Q: What does r2SCAN+rVV10//rev-vdW-DF2 give for the elementary step CO2* + * → CO* + O* on Ir(100) (remark: the same calculation in rev-vdW-DF2 missed its lab check)?
A: The activation barrier relative to the adsorbed reactant is 0.20 eV and the ETS relative to the gas-phase reactant is -0.39 eV.